Computed values

When Ag on Al's site in GaAl3P4 (P-43m) (an ordered alloy) is calculated with DD-RSH-CAM (remark: less sure for a partly filled d or f shell), the charge-state transition level (+/0) referenced to the VBM is 0.32 eV, the charge-state transition level (+/0) under the CBM is 2.14 eV, the charge-state transition level (0/-) referenced to the VBM is 0.91 eV, the charge-state transition level (0/-) under the CBM is 1.56 eV, the charge-state transition level (-/2-) referenced to the VBM is 1.28 eV and the charge-state transition level (-/2-) under the CBM is 1.18 eV.
We ran r2SCAN on an O atom (bonded to 1 In and 2 Ga; 3.46 Å from the defect) at interstitial H (charge -1; as H on metal; nearest metals Zn at 1.7 Å, In at 1.9 Å, In at 2.7 Å, In at 3.3 Å and Ga at 3.3 Å) in amorphous 5:1:3 indium-gallium-zinc oxide (remark: not checked against measurements; a learned potential made the glass; usually not the lowest form at this charge; without the cell's charged background, about 0.2 eV higher per unit of positive charge; with the core hole its sign may differ) and found that its O 1s BE shift (initial state only) vs. mean O BE of the defect-free film is 0.56 eV and its O 1s binding energy shift without final-state effects, relative to the same atom in the absence of the defect is -0.04 eV.
When Co at the Σ17 (410)[001] symmetric tilt grain boundary in fcc Cu (substitutional at Cu site, 3.79 solute atoms/nm²) is calculated with LDA, the moment on the Co solute atom is 1.55 μ_B.
When a C_Si-V_Si pair in zinc blende SiC (3C polytype, charge -1, spin 3/2, about Cs symmetry, nucleus: Si with 4 C at 1.83 to 1.91 Å, 5.13 Å from the atom with the most spin) is calculated with HSE06 (remark: the isotropic part lacks core polarization), the ²⁹Si HFC Axx (principal value of smallest magnitude) is 8.33 MHz, the middle principal silicon-29 HFC value by magnitude is 8.55 MHz and the largest-magnitude principal value of the ²⁹Si hyperfine tensor is 8.77 MHz.
We ran PBEsol on m-phase Hf0.5Zr0.5O2 (P21/c) containing strontium at 6.25% and tungsten at 6.25% of all cations (fully relaxed, single Hf14Zr14Sr2W2O64 SQS) (remark: not checked against measurements) and found that its mean optical dielectric constant is 5.23.
We ran ωB97M-V//r²SCAN+rVV10 on the reaction O-H* + O-Sb(OEt)2* → (O)2Sb(OEt)* + EtOH (later ligand exchange; following O-H* + Sb(OEt)3 → O-Sb(OEt)2* + EtOH; the grafted Sb is bonded to one O of the surface) on non-crystalline SiO2 with 4.1 surface OH per nm² (slab model with a 1.45 nm² lateral cell) (remark: r2SCAN+rVV10 missed its lab check on barriers; one patch of a glass that a learned potential made) and found that its Ea is 0.81 eV, its ΔE‡_rev (adsorbed products) is 0.15 eV and its max(Ej − Ei) over all states i and later states j of the reaction path, including the desorbed state is 0.81 eV.
When the reaction Si-Si + H2S → Si-SH + H-Si of one molecule with one Si-Si bond in a-Si:H with 10 at.% H (H12Si108 model) (scission of a representative 2.36 Å Si–Si bond, attacked end attached to 4 Si, leaving end to 4 Si at 88°, 102° and 111° relative to the scissile bond) is calculated with r²SCAN+rVV10 (remark: barely checked against measurements; a learned potential made the glass; other bonds change too; probably about 0.2 eV too low, to judge by coupled cluster on molecules; includes the molecule's move from another atom, where it may react more easily), the ΔE‡ relative to the molecule's lowest minimum beside the bond is 0.45 eV.
We ran HISS on an In_Hf-Lu_Hf pair in monoclinic HfO2 (total magnetic moment 1 μB for q = -1 and 0 μB for q = -2, metastable configuration at q = -2) (remark: one charge is never the lowest (negative U); the pair isn't bound at some charges; such values missed their lab check) and found that its vertical photoluminescence energy for electron capture at charge -1 is 3.60 eV and its vertical photoionization energy for electron emission from charge state -2 is 6.35 eV.
We ran HSE06 on r²SCAN geometries on a Ga atom (bonded to 4 O at 1.84 to 1.88 Å) in amorphous 1:4:1 indium-gallium-zinc oxide (pristine, quenched model 6) (remark: such values missed their lab check; a learned potential made the glass) and found that its nuclear quadrupole coupling constant C_Q of ⁷¹Ga is -9.2 MHz.
We ran TASK on r²SCAN geometries on I-doped ZnSe (F-43m, 6.9×10²⁰ cm⁻³, 3.12% of Se sites substituted) (periodic dopants in the neutral charge state, lattice vectors of the r2SCAN-relaxed undoped host, spin-orbit effects omitted) (remark: not checked against measurements; the sampled k-points may miss some valleys) and found that its height of the Fermi level above the conduction band bottom in the undoped crystal with the same free-electron density and a uniform neutralising background is 1.044 eV.
We ran HSE06 on B on Al's site next to Mg on Al's site in wurtzite AlN (P63mc) (charge 0, spin 1/2, about Cs symmetry, nucleus: Al with 4 N at 1.89 to 1.90 Å, 4.6 Å from the atom with the most spin, mean of 2 alike) (remark: the isotropic part lacks core polarization) and found that its smallest-magnitude principal component of A(²⁷Al) is 2.41 MHz, its intermediate-magnitude principal component of A(²⁷Al) is 2.44 MHz and its principal ²⁷Al hyperfine coupling of largest magnitude is 5.78 MHz.
When a C atom (in CF; bonded to F, and to O and Zr of the surface) of reacted CF2 (split into CF (on O and Zr) and F (on Zr)) on ZrO2(-111) (monoclinic, clean surface) (at a coverage of 0.75/nm²) is calculated with HSE06 ΔSCF on r²SCAN+rVV10 geometries (remark: not checked against measurements; other products may be lower; less sure, as electrons probably drifted into a level that the hole pulls down), the C 1s core-level shift with respect to C bound to 2 F atoms in gaseous CF2 is -4.74 eV.